Computed values

| crystal | case | method | remark | surface concentration of water [H2O per nm²] |
|---|---|---|---|---|
| the (-201) surface of β (C2/m) Ga2O3 | with water at a chemical potential of -1.0 eV from a free molecule's energy at 0 K, lowest termination found | r²SCAN+rVV10 | not checked against measurements | 8.9 |
| (110) surface of rutile (P42/mnm) GeO2 | with H2O at Δμ = -1.5 eV (relative to the free molecule, 0 K), most stable termination located | r²SCAN+rVV10 | not checked against measurements | 5.6 |